DFT-HSE06 run on monoclinic SnGe9 (Cm), P-on-Ge substitution (site 4 of 5), 1 in every 27 substituted finished: substitutional energy = 0.79 eV
DFT-HSE06 run on rhombohedral La2AsBi (R-3m), Sn-on-Bi substitution, 1 in every 7 substituted finished: substitutional energy = 1.46 eV
SevenNet-l3i5+D3(BJ) (machine-learned potential) run on rhombohedral Zn3CdTe4 (R3m), In-on-Cd substitution, 1 in every 4 substituted finished: substitutional energy = -0.01 eV
DFT-HSE06 run on triclinic W2La2O9 (P-1), Cd-on-La substitution (site 2 of 2), 1 in every 4 substituted (remark: doubtful: it includes the strain energy of another functional's geometry) finished: substitutional energy = 9.45 eV
AM05 run on rock-salt HfC, Ga-on-Hf substitution, 1 in every 16 substituted finished: substitutional energy = 5.87 eV
SCAN+rVV10 run on tetragonal SnAg2BeTe4 (I-42m), Pb-on-Ag substitution, 1 in every 8 substituted (remark: doubtful: it includes the strain energy of another functional's geometry) finished: substitutional energy = 0.58 eV
DFT-HSE06 run on orthorhombic Cu2LaSb2 (Cmme), P-on-Sb substitution (5-fold site), 1 in every 12 substituted (remark: doubtful: it includes the strain energy of another functional's geometry) finished: substitutional energy = -0.33 eV
MS-PBEl run on tetragonal Al3GaSc12 (P4/mmm), Mn-on-Sc substitution (site 3 of 5), 1 in every 24 substituted (remark: doubtful: it includes the strain energy of another functional's geometry) finished: substitutional energy = -0.12 eV
DFT-PBEsol run on In5Te2Se2S (R3m), P substituting for S, 1 in 4 finished: substitutional energy = 0.50 eV
DFT-HSE06 run on Sc3Rh4Ga (R-3m), Si substituting for Ga, 1 in 4 finished: substitutional energy = 0.22 eV
SevenNet-l3i5 (machine-learned potential) run on rock-salt SrO, Ca-on-Sr substitution, 1 in every 16 substituted finished: substitutional energy = -0.24 eV
DFT-HSE06 run on tetragonal VInCd2As4 (I-4), Mo-on-vanadium substitution, 1 in every 4 substituted finished: substitutional energy = 1.20 eV
DFT-PBEsol run on monoclinic Ga2Ag3Sc2 (C2/m), Si-on-Ga substitution, 1 in every 8 substituted finished: substitutional energy = -0.12 eV
DFT (LDA) run on rhombohedral VZr3Te8 (R-3m), Bi-on-Te substitution (next to 1 V and 2 Zr), 1 in every 16 substituted (remark: doubtful: it includes the strain energy of another functional's geometry) finished: substitutional energy = 1.29 eV
DFT-HSE06 run on Si4CGe3 (Pmm2), Sn substituting for C, 1 in 4 (remark: doubtful: it includes the strain energy of another functional's geometry) finished: substitutional energy = -0.79 eV
PBEsol+D3(BJ) run on rhombohedral SnIn2SrO6 (R3), Ga-on-Sn substitution, 1 in every 4 substituted (remark: doubtful: it includes the strain energy of another functional's geometry) finished: substitutional energy = 2.21 eV
r2SCAN+D3(BJ) run on triclinic BiBr (P-1), Sn-on-Bi substitution (site 1 of 4), 1 in every 16 substituted finished: substitutional energy = 0.37 eV
SOGGA11 run on PtPd2Ni5Si4 (Pm), As substituting for Si (next to 5 Ni, 2 Pd and 2 Pt), 1 in 8 finished: substitutional energy = 0.55 eV
mBEEF run on orthorhombic Zn3CdSe4 (Pmm2), In-on-Zn substitution (site 2 of 2), 1 in every 12 substituted (remark: doubtful: it includes the strain energy of another functional's geometry) finished: substitutional energy = 1.47 eV
AM05 run on orthorhombic Al2Th2C3 (Pnnm), Ba-on-Th substitution, 1 in every 8 substituted (remark: doubtful: it includes the strain energy of another functional's geometry) finished: substitutional energy = 3.59 eV
DFT-PBEsol run on L12 Cu3Pd (Pm-3m), Li-on-Cu substitution, 1 in every 24 substituted finished: substitutional energy = -0.43 eV
r2SCAN+rVV10 run on rhombohedral Co3FeSc2 (R-3m), Au-on-Fe substitution, 1 in every 4 substituted finished: substitutional energy = 0.08 eV
DFT-PBEsol run on orthorhombic InBr2 (Pnna), Ga-on-In substitution (4-fold site), 1 in every 16 substituted finished: substitutional energy = -0.20 eV
DFT-PBEsol run on cubic AlCo2Mn (Fm-3m), Pb-on-Mn substitution, 1 in every 8 substituted finished: substitutional energy = 2.45 eV
DFT (LDA) run on HfS2Cl2, Te-on-Cl substitution in a sheet, 1 in every 12 substituted (remark: doubtful: it includes the strain energy of another functional's geometry) finished: substitutional energy = 3.41 eV
DFT-PBEsol run on orthorhombic Al3GaAs3Sb (Amm2), Cd-on-Al substitution (next to 2 As and 2 Sb), 1 in every 12 substituted (remark: doubtful) finished: substitutional energy = 1.06 eV
SOGGA run on rhombohedral Zn2Mg2BaGe2 (R-3m), Ga-on-Ge substitution, 1 in every 8 substituted (remark: doubtful: it includes the strain energy of another functional's geometry) finished: substitutional energy = 0.14 eV
PET-OMat-S (machine-learned potential) run on hcp Co, substitutional As atom, 1 in every 36 substituted finished: substitutional energy = 0.01 eV
r2SCAN+D3(BJ) run on Ga8Te3Se4S (P1), Br substituting for Te (site 1 of 3), 1 in 6 (remark: doubtful: it includes the strain energy of another functional's geometry) finished: substitutional energy = 0.50 eV
DFT-HSE06 run on trigonal AlCuNiZr (P-3m1), Ga-on-Al substitution (next to 6 Ni), 1 in every 8 substituted finished: substitutional energy = 0.19 eV
HSE06+D3(BJ) run on orthorhombic BiIO4 (Pca2_1), Se-on-O substitution (site 2 of 4), 1 in every 16 substituted (remark: doubtful: it includes the strain energy of another functional's geometry) finished: substitutional energy = 2.95 eV
DFT-r2SCAN run on tetragonal Pt12CrMg3 (P4/mmm), Ca-on-Mg substitution (site 1 of 2), 1 in every 6 substituted finished: substitutional energy = 0.13 eV